1. fluorinated cubic bixbyite In2O3(111) with 3.4 bridging F/nm², recoil ejection of O from the surface, 1.78 nm² slab at 0 K, O launched along the outward normal from 0.63 Å below the top atom, 3 bonds to substrate In: RPBE on r²SCAN geometries (remark: not checked against measurements) unrelaxed removal energy of neutral O (all atoms fixed) 5.55 eV
2. otherwise clean GaAs(110), reaction PHC(CH3)3* → PH* + H* + CH2C(CH3)2(g) (β-hydride elimination; the group's β H atom goes to a surface As atom that is three or more bonds from its site) at two bonded surface atoms (Ga-PHC(CH3)3 and As-H), 1.35 nm² cell: RPBE//r²SCAN+rVV10 (remark: not checked against measurements; a higher saddle may lie on the way) E_a, largest rise from a local minimum to a saddle point 2.56 eV, activation energy of the reverse reaction starting from an intermediate 1.28 eV
3. (110)-oriented germanium in which every top surface atom carries one H atom, etch step (*Ge)(*GeH)2GeF + HCl(g) → (*GeH)2GeClF + *GeH (HCl breaking the Ge-Ge back bond), simulation box with 1.36 nm² in-plane area: rev-vdW-DF2//r²SCAN+rVV10 (remark: not checked against measurements) pre-reaction adsorption energy (negative = favorable) -0.31 eV, reaction energy from separated reactants to product -0.22 eV
4. polar orthorhombic (Pca21) Hf0.5Zr0.5O2 with Sc on 6.25% of the cation sites and H on 3.12% of the anion sites, stress-free, one quasi-random Hf15Zr15Sc2O62H2 cell: DFT-LDA tr(ε^S)/3 (static, relative) 22.3, clamped static relative permittivity along a (long axis) 19.7, clamped static relative permittivity along b 23.9, ε_cc(0) at fixed strain, c being the polar axis 23.4